[r²SCAN+rVV10] HfO₂(1̄11) (monoclinic, chlorinated, terminal Cl 2.3/nm², bridging Cl 6.9/nm²), tetrakis(ethylmethylamido)hafnium adsorbed, supercell area of 1.31 nm² (remark: includes the strain of a crowded layer): minimum interatomic distance between H of the adsorbed molecule and Cl of the substrate surface = 2.73 Å, sum of the Bader net atomic charges over the adsorbed molecule = 0.04 e